First-principles data

We ran PBEsol on Ir4Mn (I4/m) and found that its volume is 13.6 Å³/atom.